First-principles data

Task: estimate the r²SCAN+U result for Li4V5O10 (space group P1).
Answer: net magnetic moment 0.0 μB per atom

Q: What does r2SCAN meta-GGA give for Nb14WPt (space group Cmmm)?
A: The formation energy is -0.1 eV per atom.

Q: What does r2SCAN meta-GGA give for Sr3Th3NpN8 (space group R-3m, No. 166)?
A: The largest spin moment within a sphere is 1.15 μB.

Q: What does r2SCAN meta-GGA give for EuNi4B (space group P6/mmm, No. 191)?
A: The unscreened plasma energy of free electrons is 2.81 eV, the least unscreened plasma energy over polarisations is 2.30 eV, the plasmonic quality −ε1/ε2 at 633 nm is 0.05, the sunlight absorbed by an opaque piece is 40 %, the daylight through a 10 nm film is 21 % and the width of hyperbolic range is 0.00 eV.